DFT results

Crystal  Symmetry  System  Functional  Remark  Result
tetragonal tungstia  P4/ncc, tetragonal  under uniaxial strain of +1.2% in the [100] direction  SevenNet-l3i5 (machine-learned potential)  -  energy difference ΔE with respect to the unstrained lattice 0.848 meV per atom; uniaxial normal stress (compression negative) 1.723 GPa
orthorhombic Ba<sub>2</sub>ZnO<sub>3</sub>  Immm, orthorhombic  under uniaxial strain of +1% in the [100] direction  PET-OMat-S (machine-learned potential)  -  energy difference ΔE with respect to the unstrained lattice 0.499 meV per atom; uniaxial normal stress (compression negative) 0.874 GPa
rhombohedral Mo<sub>3</sub>S<sub>4</sub>  R-3, rhombohedral  +4.5% shear deformation between [11-20] and [0001]  GAM  -  energy difference ΔE with respect to the unstrained lattice 3.465 meV per atom; shearing stress 1.375 GPa
Ti2NbN3  Immm  -2% biaxial strain in the (010) plane  PET-MAD-S 1.6 (machine-learned potential)  -  energy difference ΔE with respect to the unstrained lattice 16.81 meV per atom; average in-plane normal stress (+ tensile, − compressive) -14.30 GPa
HfFeBC  P4/nmm  +3% biaxial strain in the (001) plane  PET-OMat-S (machine-learned potential)  not the ground state  energy difference ΔE with respect to the unstrained lattice 26.67 meV per atom; average in-plane normal stress (+ tensile, − compressive) 12.71 GPa
tetragonal CoPt<sub>3</sub>Al<sub>12</sub>  P4/mmm, tetragonal  -1.5% (001) biaxial strain  DFT (r2SCAN)  doubtful  energy difference ΔE with respect to the unstrained lattice 6.016 meV per atom
rhombohedral BiAlO<sub>3</sub>  R3c, rhombohedral  -1% (11-20) biaxial strain  DFT (PBEsol)  -  energy difference ΔE with respect to the unstrained lattice 2.189 meV per atom; average in-plane normal stress (+ tensile, − compressive) -2.881 GPa
ordered Cu2CdGeSe0.5S0.5Te3  Cm  +1.5% (001) biaxial strain  PET-MAD-S 1.6+D3(BJ) (machine-learned potential)  -  energy difference ΔE with respect to the unstrained lattice 3.431 meV per atom; average in-plane normal stress (+ tensile, − compressive) 1.367 GPa
B11 TiAu  P4/nmm  +2% biaxial strain in the (001) plane  PET-OMat-S (machine-learned potential)  -  energy difference ΔE with respect to the unstrained lattice 7.534 meV per atom; average in-plane normal stress (+ tensile, − compressive) 3.522 GPa
cubic TiAl<sub>7</sub>  Fm-3m, cubic  +1% (001) biaxial strain  PET-OMat-S (machine-learned potential)  -  energy difference ΔE with respect to the unstrained lattice 1.521 meV per atom; average in-plane normal stress (+ tensile, − compressive) 1.455 GPa
rhombohedral dimolybdenum trioxide  R-3c, rhombohedral  under uniaxial strain of +2% in the [11-20] direction  PET-MAD-S 1.6 (machine-learned potential)  -  energy difference ΔE with respect to the unstrained lattice 3.121 meV per atom; uniaxial normal stress (compression negative) 4.666 GPa
orthorhombic Ti<sub>6</sub>W<sub>5</sub>Al  Immm, orthorhombic  under uniaxial strain of -3% in the [100] direction  PET-OMat-S (machine-learned potential)  -  energy difference ΔE with respect to the unstrained lattice 4.024 meV per atom; uniaxial normal stress (compression negative) -2.636 GPa